Computed values

According to r2SCAN+rVV10, a C atom (in C3H6O2; bonded to 2 H and 2 C) of reacted EtCOOH (turned into C4H9O2 (with CH3 from the slab, on Si)) on TMS-functionalized α-cristobalite SiO2(101) with 2.4 O-TMS and 2.4 OH per nm² (coverage 0.61 × 10¹⁴ cm⁻²) (remark: one of several forms of this termination; other products may be lower) has a C–H bond length of 1.09 Å, a minimum C–C bond length of 1.52 Å, a longest C–C bond length of 1.53 Å and a vertical distance above the highest heavy atom of the adsorbate-free surface of 0.1 Å.